Simulation summary

With DFT-PBEsol, we obtain for ordered Sn₀.₀₆₂₅Ge₀.₈₁₂₅Si₀.₁₂₅ (space group P3m1) a ΔEf of 0.03 eV atom⁻¹.
With DFT-HSE06, we obtain for La3Ru2Sn3 (space group C2/m) a ΔEf of -0.72 eV atom⁻¹.
Calculations on Ru4CoPtAl6 (space group P4/mmm) (-1% biaxial strain in the (001) plane) with SCAN yield an electronic density of states near the Fermi level (within about 0.4 eV) of 0.532 states/eV per atom.
Calculations on BaNa2GeSSe3 (space group Cm) (+2% biaxial strain in the (001) plane, other dimensions held) with DFT-r2SCAN yield a calculated Eg of 2.12 eV.
With DFT-r2SCAN, we obtain for BaSb₃ (space group P2₁/c) (at 6 GPa) an average volume per atom of 29.9 Å³/atom.
With DFT-HSE06, we obtain for LiLa2RuO6 (space group P21/c) (-2.4% biaxial strain in the (001) plane) a net magnetization of 0.30 Bohr magnetons per atom.
With MACE-MPA-0 (machine-learned potential), we obtain for PbV₂O₆ (space group P3̄1m) a Voigt–Reuss–Hill shear modulus of 38.90 GPa, a Hill-averaged Young's modulus of 102.7 GPa, an elastic constant C11 of 209.7 GPa, an elastic constant C12 of 104.0 GPa, an elastic constant C13 of 53.66 GPa and an elastic constant C33 of 98.61 GPa.
With DFT-r2SCAN, we obtain for Ta3Cr2 (space group I4/mmm) a ΔEf of 0.09 eV atom⁻¹.
Calculations on MoN (space group Pnma) with MGGAC yield an electronic density of states near the Fermi level (within about 0.2 eV) of 0.361 states/eV per atom.
With HISS, we obtain for NaGe₆ (space group Cmcm) a calculated Eg of 0.00 eV.
Calculations on Cd₃PbSeTe₃ (space group P3m1) with evGW0@r²SCAN yield a calculated Eg of 1.53 eV.
With SevenNet-0+D3(BJ) (machine-learned potential), we obtain for ordered Ga₀.₂₅Al₀.₇₅As₀.₅P₀.₅ (space group Pm) an average volume per atom of 21.5 Å³/atom.